Within PBEsol, CdMg4S5 (R3m) is found to have a mass density of 2.672 g/cc, an average nearest-neighbor distance of 2.453 Å, a lattice parameter a of 4.024 Å, a unit cell dimension c of 49.19 Å and a mean distance d_avg of the 4 nearest atoms from the Mg site of 2.452 Å. Co1 Cu1 Ni1 (Imm2) (+1.5% biaxial strain in the (100) plane) was studied in EAM (force field), where its E_strained − E_unstrained equals 4.640 meV atom⁻¹ and its average in-plane stress (tensile positive) equals 4.265 GPa. Ni3 Pt1 Si4 (Pm) (-0.5% biaxial strain in the (001) plane) was studied in PBE, where its DOS near EF (about ±0.2 eV) equals 0.316 states/eV per atom, its E_strained − E_unstrained equals 0.574 meV atom⁻¹ and its average in-plane stress (tensile positive) equals -1.403 GPa. ordered Sn₀.₅Si₀.₅O₂ (Cmmm) was studied in PBEsol (remark: without LO-TO splitting), where its highest phonon wavenumber at q = 0 (without LO–TO splitting) equals 826 1/cm. NaBaZrTaO6 (F-43m) was studied in optB88-vdW, where its computed band gap Eg equals 2.60 eV. Within rVV10, Bi2 Ge1 Sb2 Te7 (P3m1) (remark: without LO-TO splitting) is found to have a highest phonon wavenumber at q = 0 (without LO–TO splitting) of 154 1/cm. B2 Ga3 In1 N6 (P3m1) was studied in PET-OMAD-S (machine-learned potential) (remark: without LO-TO splitting), where its highest phonon wavenumber at q = 0 (without LO–TO splitting) equals 1194 1/cm. Li2CdPb (Fm-3m) was studied in r2SCAN, where its DOS near EF (about ±0.2 eV) equals 0.324 states/eV per atom and its Fermi velocity averaged over the Fermi surface equals 10.48 10⁵ m/s. C1 Ge5 Pb3 Si3 (P3m1) (on the lattice of Sn3Si3CGe5) was studied in LDA, where its DOS near EF (about ±0.4 eV) equals 0.168 states/eV per atom. B2 N1 P1 (C2/m) was studied in rVV10, where its lattice parameter a equals 14.85 Å, its lattice parameter b equals 2.842 Å, its unit cell dimension c equals 5.058 Å, its mass density equals 2.172 g/cc, its average nearest-neighbor distance equals 1.566 Å and its lattice angle β of the conventional cell equals 107.4 deg. Experimentally, unstrained BeTe (zinc blende, F-43m) has a band gap of 2.8 eV (300 K, indirect, optical reflection). Within HSE06@PBE, wurtzite BeTe (P6₃mc) (-2.4% biaxial strain in the (0001) plane) is found to have a computed band gap Eg of 2.66 eV. Within PBEsol, ordered Sn₀.₃Si₀.₇ (I4̄m2) is found to have a formation energy per atom of 0.12 eV atom⁻¹. Cd1 In1 (P6̄m2) was studied in rev-vdW-DF2, where its electronic DOS g(EF) equals 0.471 states/eV per atom, its Fermi velocity averaged over the Fermi surface equals 12.43 10⁵ m/s and its ΔE (vs. Cmmm phase) equals 15.73 meV atom⁻¹. Cd5ZnS5Se (P2) (+3% uniaxial strain along [001]) was studied in PBEsol, where its volume equals 24.4 Å3/atom. Ba1 Hf1 Zn2 (P4/mmm) was studied in PBEsol, where its DOS near EF (about ±0.2 eV) equals 0.636 states/eV per atom, its Fermi velocity averaged over the Fermi surface equals 4.080 10⁵ m/s, its G_Hill equals 29.71 GPa, its polycrystalline Young's modulus (Hill) equals 75.99 GPa, its single-crystal elastic constant C11 equals 74.16 GPa and its single-crystal elastic constant C12 equals 42.49 GPa. GaSc3AlN5 (Cm) was studied in PBEsol, where its conduction-band effective mass equals 0.36 m0. Within PBE, B1 Nb1 Si1 Zr1 (R3m) (on the lattice of ZrNbCSi) is found to have a computed band gap Eg of 0.00 eV. Within PBE, Hf1 Pb2 Se6 Zr1 (Cm) is found to have a conduction-band effective mass of 0.67 m0. Al2 C4 Nb3 Ti3 (P3̄m1) (+2% biaxial strain in the (0001) plane) was studied in r2SCAN, where its lattice parameter a equals 3.159 Å, its unit cell dimension c equals 18.69 Å, its mass density equals 5.390 g/cc, its average nearest-neighbor distance equals 2.284 Å, its shortest Al nearest-neighbour distance equals 2.890 Å and its d_max from Al to its first coordination shell equals 3.159 Å. W2SSe2Te (Cm) was studied in MACE-MPA-0+D3(BJ) (machine-learned potential), where its volume equals 21.2 Å3/atom. ordered In₀.₅Al₀.₅Sb (P4̄m2) (+2.4% uniaxial strain along [001], other dimensions held) was studied in PBEsol, where its average nearest-neighbor distance equals 2.729 Å, its shortest Al nearest-neighbour distance equals 2.700 Å and its d_max from Al to its first coordination shell equals 2.700 Å. ordered Ge₁.₅Si₁.₅N₄ (R3) (+0.75% uniaxial strain along [0001]) was studied in PBEsol, where its computed band gap Eg equals 2.98 eV. K1 La1 O6 Ti2 (Amm2) (at 2 GPa) was studied in LDA (remark: doubtful), where its volume equals 11.4 Å3/atom. Within LDA, KCd4P3 (R-3m) (remark: without LO-TO splitting) is found to have a highest phonon wavenumber at q = 0 (without LO–TO splitting) of 286 1/cm. Within GW (G0W0 from PBE), InAl3N4 (P3m1) is found to have a computed band gap Eg of 2.40 eV. H1 I3 K4 (P4/mmm) was studied in PBEsol, where its computed direct band gap equals 3.391 eV. In the lab, In2O3 (cubic, Ia-3) shows a band gap of 2.8 eV. Within PW91, In2O3 (C2/m) is found to have a computed band gap Eg of 0.75 eV. Within r2SCAN, Mo1 S4 Sn1 (Cmmm) is found to have a DOS near EF (about ±0.2 eV) of 0.485 states/eV per atom. Within r2SCAN, Ba1 Hf2 O6 Sr1 (P4/mmm) (+3% biaxial strain in the (001) plane) is found to have an average in-plane stress (tensile positive) of 10.38 GPa. Al1 Ni1 Ti1 (Amm2) (+3% uniaxial strain along [010], other dimensions held) was studied in LDA, where its average nearest-neighbor distance equals 2.456 Å, its shortest Ni nearest-neighbour distance equals 2.350 Å and its d_max from Ni to its first coordination shell equals 2.871 Å. Al1 Ga1 In2 O6 (P6̄m2) was studied in MS2 (remark: doubtful: it includes the strain energy of another functional's geometry), where its formation energy per atom equals -2.04 eV atom⁻¹. B1 C2 N1 (P222₁) (-2.4% biaxial strain in the (010) plane) was studied in PBEsol, where its static k value equals 6.6.